DFT results

compound	space group	case	method	remark	result
Al5P2AsN2	No. 119	-	r²SCAN	doubtful: two programs disagree under PBEsol	refractive index difference n_e − n_o 0.097
WNbS4	No. 38	-	PBEsol+DMFT	-	largest long-lived d-shell local moment in the paramagnetic state 0.226 Bohr magnetons; instantaneous d-shell moment (maximum over sites) 1.688 Bohr magnetons; effective mass enhancement 1.131
Na3La2AcTe6	C2/m	-	PET-OMat-S (machine-learned potential)	-	VRH shear modulus G 14.00 GPa; polycrystalline Young's modulus (Hill) 35.33 GPa; highest Gamma-point phonon wavenumber of the calculated cell 144.7 cm⁻¹; enthalpy of mixing ΔH_mix from the R-3m end members NaAcTe2 and NaLaTe2 1.635 meV/atom; Poisson's ratio ν_H in the Hill approximation 0.262; speed of sound (longitudinal, polycrystalline) 2.900 km s⁻¹
Sn2Ge3C5Si2	P1	-	HISS	-	calculated band gap 1.12 eV
Cu3K2CsAs2	No. 166	at 4 gigapascals	WC	-	atomic volume 22.4 Å^3/atom
Al5Hf	No. 65	-1% strain applied along the [001] axis	r2SCAN-L	-	atomic volume 16.4 Å^3/atom
Cu3AsO2Se2	No. 5	-	r2SCAN+D3(BJ)-ATM	-	atomic volume 15.8 Å^3/atom
Sc3N2S	No. 71	-	r²SCAN	-	formation energy -2.05 eV/atom
BiInRb2Br5Cl	No. 1	-	HSE	-	highest Gamma-point phonon wavenumber of the calculated cell 185.0 cm⁻¹; enthalpy of mixing ΔH_mix from the R3 end members Rb2InBiCl6 and Rb2InBiBr6 0.337 meV/atom
YLaO3	No. 11	-	r²SCAN	without LO-TO splitting	highest-frequency Γ mode without LO–TO splitting 600 cm⁻¹
Al3CuLu2	No. 156	-	SG4	-	formation energy -0.40 eV/atom
Al3In3N5As	No. 156	-	LDA	doubtful: it includes the strain energy of another functional's geometry	formation energy -0.69 eV/atom
CaSrI4	No. 65	-	HSE06+BSE	-	real part of the complex refractive index at 589 nm with excitonic effects 2.101
NbTaZrSi6	No. 3	-	r²SCAN	-	atomic volume 15.1 Å^3/atom
Al5Ir3	No. 10	-	r²SCAN	-	bulk resistivity at room temperature 29.2 μΩ·cm
MnCuSe2	P-4m2	-	rVV10	-	atomic volume 21.5 Å^3/atom
Sb3AlSe2S2Te2	No. 8	-	LDA	-	calculated E_g^dir 0.856 eV
Fe2SrO6	No. 162	-	HSE	not the ground state; doubtful	orientationally averaged effective hole mass (harmonic average) 1.446 m0
Cd2Zn2SeS2Te	No. 8	-	HSE	-	calculated band gap 1.46 eV
AlTiIrNb	No. 216	-	r²SCAN	not the ground state	atomic volume 15.8 Å^3/atom
Al2LaBaGe2	No. 164	-	r²SCAN	-	D(E) averaged from about 0.2 eV below to about 0.2 eV above E_F 0.401 states/eV per atom; ħω_p (directional average) 3.124 eV; ħω_p,ab 3.419 eV; intraband plasma energy for polarisation parallel to the c axis 2.429 eV; mean ρ_0 × λ over crystal directions 26.44 10⁻¹⁶ Ω m²; product of resistivity and electron mean free path in the ab plane 22.10 10⁻¹⁶ Ω m²
RbVOBrCl3	P1	-	r²SCAN	doubtful	orientationally averaged effective hole mass (harmonic average) 2.874 m0
AuK5O2Te	No. 123	-	BLYP	-	atomic volume 32.2 Å^3/atom
ZnBaO2	No. 63	at 8 gigapascals	GGA-PBEsol	-	calculated E_g^dir 2.498 eV
Sb2SnSe5	P1	-2.4% biaxial strain in the (001) plane, other dimensions held	HSE06+D3(BJ)	-	calculated E_g^dir 2.199 eV
HfH2S2	No. 12	-	HSEsol	-	calculated band gap 1.98 eV
Al5N2As3	No. 160	-	r²SCAN	-	D(E) averaged from about 0.2 eV below to about 0.2 eV above E_F 0.056 states/eV per atom
Pt3Rh2La	No. 65	-	GGA-PBEsol	-	formation energy -0.58 eV/atom
Rb2Te	No. 129	-	PBEsol+D3	-	formation energy -1.09 eV/atom
CsMgRbF4	No. 107	-	HSE	-	calculated E_g^dir 8.465 eV
NbMo2VSi4	Pmm2	-	GGA-PBEsol	-	calculated band gap 0.00 eV
Ag3Sc2Ba	No. 123	-	HSE	-	D(E) averaged from about 0.2 eV below to about 0.2 eV above E_F 0.691 states/eV per atom